DFT results

Calculations on Aurivillius-phase BaBi2Nb2O9 with r2SCAN yield a density-of-states mass of the electrons of 1.16 mₑ, an electron mass in the lightest direction of 0.31 mₑ, an electrons' distance to the next band at their edge of 0.05 eV, a density-of-states mass of the holes of 4.65 mₑ, a hole mass in the lightest direction of 1.84 mₑ and a holes' distance to the next band at their edge of 0.02 eV.
With r2SCAN, we obtain for monoclinic Cu2SiS3 a density-of-states mass of the electrons of 0.32 mₑ, an electron mass in the lightest direction of 0.23 mₑ, an electron mass in the heaviest direction of 0.43 mₑ, an electrons' distance to the next band at their edge of 0.62 eV, a density-of-states mass of the holes of 2.05 mₑ and a hole mass in the lightest direction of 0.68 mₑ.
With r2SCAN, we obtain for Cd2BeSi2O7 [P-421m] a density-of-states mass of the electrons of 0.37 mₑ, an electron mass in the lightest direction of 0.37 mₑ, an electron mass in the heaviest direction of 0.38 mₑ, an electrons' distance to the next band at their edge of 3.10 eV, a density-of-states mass of the holes of 10.80 mₑ and a hole mass in the lightest direction of 3.24 mₑ.
With r2SCAN+rVV10, we obtain for Cd2TeI2 [I-4m2] a density-of-states mass of the electrons of 0.20 mₑ, an electron mass in the lightest direction of 0.20 mₑ, an electron mass in the heaviest direction of 0.23 mₑ, an electrons' distance to the next band at their edge of 1.83 eV, a density-of-states mass of the holes of 1.97 mₑ and a hole mass in the lightest direction of 0.71 mₑ.